According to HSE06, a substitutional Ta impurity at the Zr site in monoclinic zirconium oxide (P2_1/c) (charge 0, spin 1/2, about C1 symmetry, nucleus: Ta with 7 O at 2.01 to 2.23 Å, part of the defect and with the most spin) (remark: transition-metal guests' couplings missed their lab check; much of the isotropic part may be the PAW potential's error; the PAW potential made test molecules' isotropic parts too large; the orbital term is left out, and may be large; the isotropic part lacks core polarization; in a test radical the isotropic part was over 25% off the all-electron value) has a tantalum-181 hyperfine A-tensor principal value closest to zero of -288 MHz, an A(¹⁸¹Ta) principal component (intermediate in magnitude) of -503 MHz and a largest-magnitude principal value of A(¹⁸¹Ta) of -545 MHz.
According to HSE06, a Zn–Ta defect pair (Zn_Sn–Ta_Sn) in rutile stannic oxide (P4_2/mnm) (charge +1, spin 1, about C1 symmetry, nucleus: Ta with 6 O at 1.86 to 2.09 Å, part of the defect, 4.9 Å from the atom with the most spin) (remark: transition-metal guests' couplings missed their lab check; the PAW potential made test molecules' isotropic parts too large; the isotropic part lacks core polarization; in a test radical the isotropic part was over 25% off the all-electron value) has a tantalum-181 hyperfine A-tensor principal value closest to zero of -0.28 MHz, an A(¹⁸¹Ta) principal component (intermediate in magnitude) of -0.37 MHz and a largest-magnitude principal value of A(¹⁸¹Ta) of -0.54 MHz.